Simulation summary

formula	space group	case	functional	result	experiment
CoNiSi₂	P4/mmm	-	r2SCAN	electronic density of states near the Fermi level (within about 0.2 eV) 0.478 states/eV per atom; average Fermi velocity 4.350 10⁵ m/s; Drude plasma energy ħω_p averaged over directions 5.317 eV; unscreened plasma energy in the basal plane 5.479 eV; Drude plasma energy ħω_p along the c axis 4.977 eV; (ρλ)_avg over directions 9.473 10⁻¹⁶ Ω m²	-
zinc blende Si₀.₅Ge₀.₅	-	biaxially strained by -0.5% in the (001) plane	PBE	orientationally averaged effective hole mass (harmonic average) 0.135 m_e; E_strain 0.517 meV atom⁻¹; average in-plane stress (σ_xx + σ_yy)/2 (tensile > 0) -0.727 GPa	-
6H-SiC	-	uniaxially strained by -1.5% along [0001]	GFN1-xTB (tight binding)	theoretical minimum direct band gap 2.975 eV	unstrained SiC (cubic, F-43m): smallest direct gap 6.0 eV (300 K)
ordered Ta₀.₅Nb₀.₅B	P4/mmm	-	PET-OMAD-S (machine-learned potential)	ΔE_f -0.61 eV per atom	-